Simulation summary

Within DFT-LDA, a neutral Sb vacancy (site 1 of 2) in Al4PAsSb2 in R3m (32-atom cell, from the pure elements) (remark: doubtful: it includes the strain energy of another functional's geometry) is found to have a defect formation enthalpy ΔH$_{f}$ of 3.45 eV.